First-principles data

Task: estimate the HSE result for Pb₅Se₄Te (space group C2/m, No. 12) (-0.75% [001] uniaxial strain) (remark: without LO-TO splitting).
Answer: highest zone-center phonon frequency 135 cm-1

Task: estimate the r²SCAN result for zinc gallium telluride (space group P4̄2m, No. 111) (in the ZnAl₂Te₄ lattice) (remark: doubtful).
Answer: static dielectric constant 12.0

Q: What does GGA-PBEsol give for TiTaNb2W4 (space group C2/m)?
A: The phonon-limited resistivity at 300 K is 14.8 μΩ cm.

Task: estimate the HISS result for TaNb2Sb3 (space group Imm2).
Answer: volume 20.6 Å³/atom

Q: What does GGA-PBEsol give for ScKGeBr₃Cl₃ (space group P1, No. 1)?
A: The elastic Debye temperature is 141.2 K.

Task: estimate the WC result for AgSbSe (space group C2/m, No. 12) (in the AgSbTe lattice).
Answer: density of states within about 0.2 eV of the Fermi level 0.201 states/eV per atom

Task: estimate the r2SCAN+rVV10 result for Cs4Li4PoTe3 (space group I4mm).
Answer: calculated band gap 2.50 eV

Q: What does MACE-MPA-0 (machine-learned potential) give for Ti₂TaC₂N (space group P3m1, No. 156)?
A: The formation energy is -1.08 eV/atom.

Q: What does MACE-MPA-0+D3(BJ) (machine-learned potential) give for Al2S3 (space group C2/m) (-2% biaxial strain in the (001) plane)?
A: The lowest optical phonon at the zone centre (negative if imaginary) is 58.99 cm⁻¹.

Task: estimate the GGA-PBEsol result for SnGeSi₄ (space group Imm2, No. 44) (under 2 GPa pressure).
Answer: volume 22.0 Å³/atom

Q: What does GGA-PBEsol give for Ga₄InP₂Sb₃ (space group R3m, No. 160)?
A: The elastic constant C33 is 120.3 GPa, the elastic constant C44 is 29.29 GPa, the Poisson's ratio (Hill average) is 0.264, the Vickers hardness (empirical estimate) is 4.959 GPa, the longitudinal speed of sound in a polycrystal is 4.432 km/s and the transverse speed of sound in a polycrystal is 2.510 km/s.

Task: estimate the LAK result for Ca₂TeO (space group P4/mmm, No. 123) (remark: doubtful: it includes the strain energy of another functional's geometry).
Answer: energy of mixing from CaO and CaTe in the Fm-3m structure 744.8 meV/atom

Q: What does r²SCAN give for 1T-silicon ditelluride (space group P3̄m1, No. 164) (remark: doubtful)?
A: The density of states within about 0.2 eV of the Fermi level is 0.399 states/eV per atom.

Task: estimate the optB88-vdW result for InBi (space group P4/nmm) (+2.25% shear strain between [100] and [001]).
Answer: mean Fermi velocity 5.677 10⁵ m/s, energy relative to the unstrained cell 1.123 meV/atom and shear stress 0.482 GPa

Q: What does HSE give for ZnAgPd₂ (space group P4/mmm, No. 123)?
A: The formation energy is -0.49 eV/atom.

Task: estimate the GGA-PBEsol result for SnPbTi2O6 (space group P4mm).
Answer: formation energy -2.37 eV/atom

Q: What does r²SCAN give for Zn₄Si₃GeN₈ (space group P1, No. 1) (under 3 GPa pressure)?
A: The lowest optical phonon at the zone centre (negative if imaginary) is 141.8 cm⁻¹, the mean electronic relative permittivity is 4.916 and the long-wavelength refractive index (mean over directions) is 2.217.

Task: estimate the PET-OMat-S (machine-learned potential) result for Mo₂HfSi₂C₅ (space group R3m, No. 160).
Answer: bulk modulus 187 GPa

Task: estimate the OFR2 result for Al₂ZnZr (space group P4/mmm, No. 123).
Answer: calculated band gap 0.00 eV

Q: What does r2SCAN+SOC give for V₄C₃ (space group Cmmm, No. 65)?
A: The density of states within about 0.2 eV of the Fermi level is 0.575 states/eV per atom.

Q: What does r2SCAN+D3(BJ) give for LiAgAl2Se3Te (space group P1) (remark: doubtful: it includes the strain energy of another functional's geometry)?
A: The formation energy is -0.88 eV/atom.

Q: What does TASK give for BiCd₃Br₂Cl (space group Pm, No. 6)?
A: The calculated smallest direct gap is 1.015 eV.

Q: What does r²SCAN give for Lu₂SrSe₄ (space group Fd3̄m, No. 227)?
A: The lowest optical phonon at the zone centre (negative if imaginary) is 44.44 cm⁻¹, the mean electronic relative permittivity is 5.114, the long-wavelength refractive index (mean over directions) is 2.261 and the birefringence (extraordinary less ordinary index) is 0.000.

Task: estimate the GGA-PBEsol result for Al₄Pd₅Zn (space group P4/mmm, No. 123).
Answer: phonon-limited resistivity at 300 K 9.4 μΩ cm